Simulation summary

| Formula | Space group | Theory | Mean Bader basin volume (Cs) [Å³] | Mean Bader basin volume (Gd) [Å³] | Mean Bader basin volume (Mg) [Å³] | Mean Bader basin volume (S) [Å³] |
|---|---|---|---|---|---|---|
| CsGdMgS3 | Cmcm | r2SCAN+rVV10 | 38.1 | 16.8 | 6.0 | 36.5 |